Computed values

| Compound | Symmetry | Method | Result |
|---|---|---|---|
| La2SiAs | Cmcm | r2SCAN+rVV10 | mean Bader basin volume (La) 24.4 Å³; mean Bader basin volume (Si) 28.7 Å³; mean Bader basin volume (As) 34.8 Å³ |
| TlSe-type TlInS2 | I4/mcm | r2SCAN+rVV10 | mean Bader basin volume (Tl) 26.7 Å³; mean Bader basin volume (In) 17.8 Å³; mean Bader basin volume (S) 28.3 Å³ |
| Cs2S5O16 | P21 | DFT-r2SCAN | mean Bader basin volume (Cs) 37.5 Å³; mean Bader basin volume (S) 4.2 Å³; mean Bader basin volume (O) 17.3 Å³ |
| NaPb2MoF8 | P2/m | r2SCAN+U | mean Bader basin volume (Na) 9.4 Å³; mean Bader basin volume (Pb) 21.1 Å³; mean Bader basin volume (Mo) 13.0 Å³; mean Bader basin volume (F) 15.3 Å³ |
| Ag5ZnF8 | I-4 | DFT-r2SCAN | mean Bader basin volume (Ag) 16.3 Å³; mean Bader basin volume (Zn) 9.0 Å³; mean Bader basin volume (F) 11.4 Å³ |
| Ac2NiSnO6 | P21/c | r2SCAN+U | mean Bader basin volume (Ni) 8.7 Å³; mean Bader basin volume (Ac) 20.5 Å³; mean Bader basin volume (Sn) 9.4 Å³; mean Bader basin volume (O) 12.7 Å³ |
| La5Sc4Ag4 | I4/m | DFT-r2SCAN | mean Bader basin volume (La) 29.2 Å³; mean Bader basin volume (Sc) 18.0 Å³; mean Bader basin volume (Ag) 36.1 Å³ |
| Zr2Cu3Ga4 | Cmce | DFT-r2SCAN | mean Bader basin volume (Zr) 15.4 Å³; mean Bader basin volume (Cu) 14.4 Å³; mean Bader basin volume (Ga) 16.2 Å³ |
| MnCoGa2 | P4/mmm | DFT-r2SCAN | mean Bader basin volume (Mn) 11.6 Å³; mean Bader basin volume (Co) 12.8 Å³; mean Bader basin volume (Ga) 13.9 Å³ |
| Pd2TiTe3 | P21/m | r2SCAN+rVV10 | mean Bader basin volume (Pd) 19.2 Å³; mean Bader basin volume (Ti) 10.8 Å³; mean Bader basin volume (Te) 32.4 Å³ |
| HfNi2ZnAl4 | I4/mmm | DFT-r2SCAN | mean Bader basin volume (Hf) 15.9 Å³; mean Bader basin volume (Ni) 20.1 Å³; mean Bader basin volume (Zn) 17.3 Å³; mean Bader basin volume (Al) 10.0 Å³ |
| NiGa2S4 | C2 | DFT-r2SCAN | mean Bader basin volume (Ni) 13.0 Å³; mean Bader basin volume (Ga) 12.4 Å³; mean Bader basin volume (S) 26.4 Å³ |
| Hf2MnRu | P4/mmm | DFT-r2SCAN | mean Bader basin volume (Hf) 14.5 Å³; mean Bader basin volume (Mn) 18.0 Å³; mean Bader basin volume (Ru) 21.3 Å³ |
| Mg2Ir2B | Cmmm | DFT-r2SCAN | mean Bader basin volume (Mg) 5.6 Å³; mean Bader basin volume (Ir) 26.1 Å³; mean Bader basin volume (B) 8.1 Å³ |
| ScHfAu4 | P4/mmm | DFT-r2SCAN | mean Bader basin volume (Sc) 10.2 Å³; mean Bader basin volume (Hf) 12.9 Å³; mean Bader basin volume (Au) 21.7 Å³ |
| ScAgZn11 | C2/m | DFT-r2SCAN | mean Bader basin volume (Sc) 12.9 Å³; mean Bader basin volume (Ag) 18.1 Å³; mean Bader basin volume (Zn) 15.0 Å³ |
| CeMgNi2As2 | P-3m1 | DFT-r2SCAN | mean Bader basin volume (Ce) 20.4 Å³; mean Bader basin volume (Mg) 5.3 Å³; mean Bader basin volume (Ni) 15.3 Å³; mean Bader basin volume (As) 22.4 Å³ |
| K2Ti(IO3)6 | R-3 | DFT-r2SCAN | mean Bader basin volume (K) 19.8 Å³; mean Bader basin volume (Ti) 6.9 Å³; mean Bader basin volume (I) 16.3 Å³; mean Bader basin volume (O) 15.3 Å³ |
| CaLa2Y3Te6 | C2/m | r2SCAN+rVV10 | mean Bader basin volume (Ca) 14.7 Å³; mean Bader basin volume (La) 24.9 Å³; mean Bader basin volume (Y) 17.3 Å³; mean Bader basin volume (Te) 42.4 Å³ |
| SnWO4 | Cmmm | DFT-r2SCAN | mean Bader basin volume (Sn) 9.7 Å³; mean Bader basin volume (W) 10.8 Å³; mean Bader basin volume (O) 12.5 Å³ |
| ScNi2In2 | P4/nmm | DFT-r2SCAN | mean Bader basin volume (Sc) 13.0 Å³; mean Bader basin volume (Ni) 17.5 Å³; mean Bader basin volume (In) 21.2 Å³ |
| Zr3PdZn8 | R3m | DFT-r2SCAN | mean Bader basin volume (Zr) 16.0 Å³; mean Bader basin volume (Pd) 20.5 Å³; mean Bader basin volume (Zn) 15.1 Å³ |
| C2H12F6N6Zr | P-1 | r2SCAN+rVV10 | mean Bader basin volume (Zr) 9.6 Å³; mean Bader basin volume (C) 4.2 Å³; mean Bader basin volume (N) 16.2 Å³; mean Bader basin volume (H) 2.7 Å³; mean Bader basin volume (F) 15.2 Å³ |
| RbK5I6 | C2/m | r2SCAN+rVV10 | mean Bader basin volume (Rb) 29.7 Å³; mean Bader basin volume (K) 23.1 Å³; mean Bader basin volume (I) 63.4 Å³ |
| CuAgAu2 | P4/mmm | DFT-r2SCAN | mean Bader basin volume (Cu) 11.9 Å³; mean Bader basin volume (Ag) 15.2 Å³; mean Bader basin volume (Au) 18.5 Å³ |
| LiIn3Cl4 | Pmn21 | r2SCAN+rVV10 | mean Bader basin volume (Li) 3.6 Å³; mean Bader basin volume (In) 28.3 Å³; mean Bader basin volume (Cl) 30.4 Å³ |
| CsCdZnF6 | Imma | DFT-r2SCAN | mean Bader basin volume (Cs) 38.5 Å³; mean Bader basin volume (Cd) 13.9 Å³; mean Bader basin volume (Zn) 7.3 Å³; mean Bader basin volume (F) 15.3 Å³ |
| Nb4VMn5 | P4/mmm | DFT-r2SCAN | mean Bader basin volume (Nb) 14.8 Å³; mean Bader basin volume (V) 12.0 Å³; mean Bader basin volume (Mn) 14.5 Å³ |
| TiMn2Pt3 | Cmmm | DFT-r2SCAN | mean Bader basin volume (Ti) 9.4 Å³; mean Bader basin volume (Mn) 10.5 Å³; mean Bader basin volume (Pt) 19.8 Å³ |
| Li3GaRh2O6 | C2/m | DFT-r2SCAN | mean Bader basin volume (Li) 3.0 Å³; mean Bader basin volume (Ga) 7.1 Å³; mean Bader basin volume (Rh) 11.6 Å³; mean Bader basin volume (O) 11.9 Å³ |
| tetragonal ZrO2 | - | DFT-r2SCAN | mean Bader basin volume (Zr) 9.9 Å³; mean Bader basin volume (O) 12.0 Å³ |
| V2C | P-3m1 | DFT-r2SCAN | mean Bader basin volume (V) 10.9 Å³; mean Bader basin volume (C) 10.4 Å³ |